[DD-PBE0 on HSE06 geometries] aluminum nitride AlN, iridium atom occupying an aluminum lattice site, charge -2, spin 1, about C3v symmetry, nucleus: Al with 4 N at 1.84 to 1.92 Å, 2.76 Å from the atom with the most spin, mean of 3 alike (remark: the isotropic part lacks core polarization): a_iso(²⁷Al) = -0.86 MHz, b(²⁷Al) = (A_∥ − A_iso)/2 = 0.61 MHz
[DD-PBE0 on HSE06 geometries] corundum (Al2O3), complex formed by a gallium atom occupying an aluminum lattice site and a carbon atom occupying an oxygen lattice site, charge -1, spin 1/2, about C1 symmetry, nucleus: Al with 5 O at 1.87 to 2.08 Å and 1 C at 1.97 Å, 1.97 Å from the atom with the most spin (remark: the isotropic part lacks core polarization): a_iso(²⁷Al) = 80.0 MHz, b(²⁷Al) = (A_∥ − A_iso)/2 = 8.17 MHz
[PBEsol on HSE06 geometries] 3C-SiC (F-43m), Al on Si's site next to Al on Si's site, 3C polytype, charge -1, spin 1/2, about C2v symmetry, nucleus: Al with 4 C at 1.96 to 2.01 Å, part of the defect, 2.01 Å from the atom with the most spin, mean of 2 alike (remark: the isotropic part lacks core polarization): a_iso(²⁷Al) = -10.0 MHz, b(²⁷Al) = (A_∥ − A_iso)/2 = 6.49 MHz